Computed values

1. cubic Laves phase HfNi2, r2SCAN lattice parameters and atomic positions: PBEsol + Boltzmann transport with a constant mean free path (remark: not checked against measurements) transverse orbital magnetoresistance Δρ/ρ (averaged over three axes, with field times mean free path at 100 T nm) 1.6 %, transverse orbital magnetoresistance Δρ/ρ (averaged over three axes, with field times mean free path at 1000 T nm) 49 %, longitudinal orbital magnetoresistance Δρ/ρ (averaged over three axes, with field times mean free path at 100 T nm) 0.48 %, longitudinal orbital magnetoresistance Δρ/ρ (averaged over three axes, with field times mean free path at 1000 T nm) 6.4 %